With r²SCAN with HSE06 band edges, we obtain for interstitial N in tetragonal PbTiO3 (P4mm) (remark: a lower state may be missing) a zero phonon line (hole capture at charge -1) of 1.58 eV, a relaxation energy (hole capture at charge -1) of 0.74 eV, a mean phonon energy (hole capture at charge -1) of 67 meV, a lower bound on the Huang Rhys factor (hole capture at charge -1) of 11.1, a classical barrier to nonradiative capture (hole capture at charge -1) of 0.24 eV and an emission width at 300 K (hole capture at charge -1) of 0.56 eV. Calculations on a Ta_i center in cubic gallium monophosphide with DD-RSH-CAM (remark: a lower state may be missing; this method missed its lab check on levels) yield a zero phonon line (electron capture at charge +2) of 1.24 eV, a relaxation energy (electron capture at charge +2) of 0.16 eV, a mean phonon energy (electron capture at charge +2) of 29 meV, a lower bound on the Huang Rhys factor (electron capture at charge +2) of 5.5, a classical barrier to nonradiative capture (electron capture at charge +2) of 1.79 eV and an emission peak if radiative (electron capture at charge +2) of 1.08 eV. With DD-RSH-CAM, we obtain for a Pt_Ga center in wurtzite gallium mononitride a zero phonon line (electron capture at charge +1) of 2.46 eV, a relaxation energy (electron capture at charge +1) of 0.59 eV, a mean phonon energy (electron capture at charge +1) of 76 meV, a lower bound on the Huang Rhys factor (electron capture at charge +1) of 7.7, a classical barrier to nonradiative capture (electron capture at charge +1) of 1.50 eV and an emission peak if radiative (electron capture at charge +1) of 1.87 eV. With DD-RSH-CAM, we obtain for an As_O center in zircon-type hafnium(IV) silicate (remark: this method missed its lab check on levels) a zero phonon line (hole capture at charge -1) of 5.42 eV, a relaxation energy (hole capture at charge -1) of 1.09 eV, a mean phonon energy (hole capture at charge -1) of 67 meV, a lower bound on the Huang Rhys factor (hole capture at charge -1) of 16.4, a classical barrier to nonradiative capture (hole capture at charge -1) of 4.29 eV and an emission peak if radiative (hole capture at charge -1) of 4.33 eV. Calculations on a Cr_i center in rock-salt magnesium monoxide with DFT-HSE06 (remark: a lower state may be missing; the guest may have taken a host atom's site; this method missed its lab check on levels) yield a zero phonon line (electron capture at charge +3) of 3.74 eV, a relaxation energy (electron capture at charge +3) of 1.86 eV, a mean phonon energy (electron capture at charge +3) of 74 meV, a lower bound on the Huang Rhys factor (electron capture at charge +3) of 25.1, a classical barrier to nonradiative capture (electron capture at charge +3) of 0.47 eV and an emission peak if radiative (electron capture at charge +3) of 1.88 eV. With DFT-HSE06, we obtain for a Ta_Zr center in HfZrO4 (hafnium zirconate) (P-1, no. 2) (ordered alloy) (remark: this method missed its lab check on levels) a zero phonon line (hole capture at charge 0) of 4.61 eV, a relaxation energy (hole capture at charge 0) of 0.88 eV, a mean phonon energy (hole capture at charge 0) of 80 meV, a lower bound on the Huang Rhys factor (hole capture at charge 0) of 11.0, a classical barrier to nonradiative capture (hole capture at charge 0) of 3.95 eV and an emission peak if radiative (hole capture at charge 0) of 3.73 eV. With DD-RSH-CAM, we obtain for an As_B center in h-boron nitride (remark: a charge may not be stable) a zero phonon line (electron capture at charge +1) of 5.14 eV, a relaxation energy (electron capture at charge +1) of 0.94 eV, a mean phonon energy (electron capture at charge +1) of 94 meV, a lower bound on the Huang Rhys factor (electron capture at charge +1) of 10.0, a classical barrier to nonradiative capture (electron capture at charge +1) of 4.69 eV and an emission peak if radiative (electron capture at charge +1) of 4.20 eV. Calculations on an Al_Mo center in 2H-molybdenum(IV) sulfide with r²SCAN+rVV10 with HSE06 band edges (remark: the carriers may be the host's own; this method missed its lab check on levels) yield a zero phonon line (electron capture at charge 0) of 1.05 eV, a relaxation energy (electron capture at charge 0) of 0.04 eV and an emission width at 300 K (electron capture at charge 0) of 0.10 eV. With DFT-HSE06, we obtain for an Al_i center in B-tantalum(V) oxide (C2/c, no. 15) (remark: a lower state may be missing; this method missed its lab check on levels) a zero phonon line (hole capture at charge +2) of 4.26 eV, a relaxation energy (hole capture at charge +2) of 0.88 eV, a mean phonon energy (hole capture at charge +2) of 84 meV, a lower bound on the Huang Rhys factor (hole capture at charge +2) of 10.5, a classical barrier to nonradiative capture (hole capture at charge +2) of 3.23 eV and an emission peak if radiative (hole capture at charge +2) of 3.37 eV. With r²SCAN+rVV10 with HSE06 band edges, we obtain for a Zr_W center in 2H-tungsten(IV) sulfide (P6_3/mmc, no. 194) a zero phonon line (hole capture at charge -2) of 0.81 eV, a relaxation energy (hole capture at charge -2) of 0.01 eV and an emission width at 300 K (hole capture at charge -2) of 0.05 eV. With r²SCAN+rVV10 with HSE06 band edges, we obtain for interstitial N in GeAsSe (Pnna) (remark: a lower state may be missing) a zero phonon line (hole capture at charge -1) of 1.47 eV, a relaxation energy (hole capture at charge -1) of 0.27 eV, a mean phonon energy (hole capture at charge -1) of 18 meV, a lower bound on the Huang Rhys factor (hole capture at charge -1) of 15.5, a classical barrier to nonradiative capture (hole capture at charge -1) of 1.32 eV and an emission width at 300 K (hole capture at charge -1) of 0.29 eV. With DD-RSH-CAM, we obtain for a Li_i center in α-quartz silicon(IV) oxide (remark: a lower state may be missing; this method missed its lab check on levels) a zero phonon line (hole capture at charge 0) of 9.74 eV, a relaxation energy (hole capture at charge 0) of 3.22 eV, a mean phonon energy (hole capture at charge 0) of 73 meV, a lower bound on the Huang Rhys factor (hole capture at charge 0) of 44.4, a classical barrier to nonradiative capture (hole capture at charge 0) of 3.30 eV and an emission peak if radiative (hole capture at charge 0) of 6.52 eV. Calculations on a F_Se center in 2H-molybdenum(IV) selenide (P6_3/mmc, no. 194) with r²SCAN+rVV10 with HSE06 band edges (remark: this method missed its lab check on levels) yield a zero phonon line (hole capture at charge 0) of 0.79 eV, a relaxation energy (hole capture at charge 0) of 0.37 eV, a mean phonon energy (hole capture at charge 0) of 20 meV, a lower bound on the Huang Rhys factor (hole capture at charge 0) of 18.2, a classical barrier to nonradiative capture (hole capture at charge 0) of 0.12 eV and an emission width at 300 K (hole capture at charge 0) of 0.33 eV. With r²SCAN+rVV10 with HSE06 band edges, we obtain for a Si_i center in In3AlAs4 (P-43m, no. 215) (ordered alloy) (remark: a lower state may be missing; the guest may have taken a host atom's site; an unsure finite-size correction) a zero phonon line (electron capture at charge +4) of 0.59 eV, a relaxation energy (electron capture at charge +4) of 0.04 eV and an emission width at 300 K (electron capture at charge +4) of 0.11 eV. Calculations on a Bi_Hf center in ferroelectric orthorhombic hafnium dioxide with r²SCAN with HSE06 band edges (remark: this method missed its lab check on levels) yield a zero phonon line (electron capture at charge +1) of 4.15 eV, a relaxation energy (electron capture at charge +1) of 1.02 eV, a mean phonon energy (electron capture at charge +1) of 75 meV, a lower bound on the Huang Rhys factor (electron capture at charge +1) of 13.6, a classical barrier to nonradiative capture (electron capture at charge +1) of 2.39 eV and an emission width at 300 K (electron capture at charge +1) of 0.69 eV. Calculations on a Sb_Li center in ferroelectric lithium metaniobate (R3c, no. 161) with r²SCAN with HSE06 band edges yield a zero phonon line (hole capture at charge +2) of 2.98 eV, a relaxation energy (hole capture at charge +2) of 1.13 eV, a mean phonon energy (hole capture at charge +2) of 59 meV, a lower bound on the Huang Rhys factor (hole capture at charge +2) of 19.3, a classical barrier to nonradiative capture (hole capture at charge +2) of 0.75 eV and an emission width at 300 K (hole capture at charge +2) of 0.67 eV. With DD-RSH-CAM, we obtain for a Na_Al center in GaAl7N8 (Cm, no. 8) (atomically ordered alloy, substitution at the 2a Wyckoff site, 4 neighbouring N atoms, average site–N distance 1.90 Å) (remark: a lower state may be missing) a zero phonon line (electron capture at charge -1) of 3.49 eV, a relaxation energy (electron capture at charge -1) of 0.74 eV, a mean phonon energy (electron capture at charge -1) of 75 meV, a lower bound on the Huang Rhys factor (electron capture at charge -1) of 9.8, a classical barrier to nonradiative capture (electron capture at charge -1) of 2.57 eV and an emission peak if radiative (electron capture at charge -1) of 2.75 eV. Calculations on a K_Ga center in ZB gallium monoarsenide with DFT-HSE06 (remark: a charge may not be stable) yield a zero phonon line (hole capture at charge -2) of 0.73 eV. With r²SCAN with HSE06 band edges, we obtain for a Re_Si center in zinc-blende carborundum a zero phonon line (electron capture at charge +2) of 1.75 eV, a relaxation energy (electron capture at charge +2) of 0.32 eV, a mean phonon energy (electron capture at charge +2) of 96 meV, a lower bound on the Huang Rhys factor (electron capture at charge +2) of 3.3, a classical barrier to nonradiative capture (electron capture at charge +2) of 1.63 eV and an emission width at 300 K (electron capture at charge +2) of 0.42 eV. With DD-RSH-CAM, we obtain for a Cr_B center in cubic boron monoarsenide (remark: this method missed its lab check on levels) a zero phonon line (hole capture at charge -1) of 1.22 eV, a relaxation energy (hole capture at charge -1) of 0.13 eV, a mean phonon energy (hole capture at charge -1) of 51 meV, a lower bound on the Huang Rhys factor (hole capture at charge -1) of 2.5, a classical barrier to nonradiative capture (hole capture at charge -1) of 2.40 eV and an emission peak if radiative (hole capture at charge -1) of 1.10 eV. Calculations on interstitial Ru in Cu2O (Pn-3m) with r²SCAN with HSE06 band edges (remark: a lower state may be missing; the guest may have taken a host atom's site) yield a zero phonon line (hole capture at charge 0) of 1.16 eV, a relaxation energy (hole capture at charge 0) of 0.27 eV, a mean phonon energy (hole capture at charge 0) of 18 meV, a classical barrier to nonradiative capture (hole capture at charge 0) of 0.72 eV and an emission width at 300 K (hole capture at charge 0) of 0.29 eV. With DFT-HSE06, we obtain for a Ce_In center in ZnInGaO4 (IGZO) (R3m, no. 160) (remark: not checked against measurements) a zero phonon line (hole capture at charge 0) of 2.70 eV, a relaxation energy (hole capture at charge 0) of 1.06 eV, a mean phonon energy (hole capture at charge 0) of 64 meV, a lower bound on the Huang Rhys factor (hole capture at charge 0) of 16.6, a classical barrier to nonradiative capture (hole capture at charge 0) of 0.63 eV and an emission peak if radiative (hole capture at charge 0) of 1.64 eV. With DFT-HSE06, we obtain for a Ni_i center in YAl3N4 (Cm, no. 8) (ordered alloy) (remark: a lower state may be missing; this method missed its lab check on levels) a zero phonon line (hole capture at charge 0) of 2.26 eV, a relaxation energy (hole capture at charge 0) of 0.71 eV, a mean phonon energy (hole capture at charge 0) of 63 meV, a classical barrier to nonradiative capture (hole capture at charge 0) of 0.83 eV, an emission peak if radiative (hole capture at charge 0) of 1.54 eV and an emission width at 300 K (hole capture at charge 0) of 0.55 eV. With r²SCAN with HSE06 band edges, we obtain for a C_F center in alpha-aluminum trifluoride a zero phonon line (electron capture at charge +1) of 5.79 eV, a relaxation energy (electron capture at charge +1) of 2.64 eV, a mean phonon energy (electron capture at charge +1) of 70 meV, a lower bound on the Huang Rhys factor (electron capture at charge +1) of 37.9, a classical barrier to nonradiative capture (electron capture at charge +1) of 0.94 eV and an emission width at 300 K (electron capture at charge +1) of 1.08 eV.